Task: estimate the TM result for YCd7Se8 [Fmm2, no. 42] (short dopant–dopant distance).
Answer: DOS near EF (about ±0.4 eV) 0.154 states/eV per atom

Task: estimate the mBEEF result for thallium replacing indium (TlIn) (site 3 of 3) in Sr2AuIn3 [Cm, no. 8] (on 1 of 12 sublattice sites).
Answer: DOS near EF (about ±0.4 eV) 0.438 states/eV per atom